Q: What does DFT-r2SCAN give for the (100) surface of LaCuAl3 (#107) (10.6 Å thin film)?
A: The work function φ is 3.97 eV.

Q: What does MACE-MPA-0 (machine-learned potential) give for Sc3In2GaN6 (C2/m)?
A: The average volume per atom is 11.8 Å³ per atom.

Task: estimate the DFT-r2SCAN result for a two-dimensional crystal of Ga2TeSe (#160) (N = 3 layers) (remark: doubtful).
Answer: ionization potential (IP) 4.67 eV

Task: estimate the DFT-r2SCAN result for LiPd2Sn (Fm-3m).
Answer: D(E) averaged from about 0.4 eV below to about 0.4 eV above E_F 0.395 states/eV per atom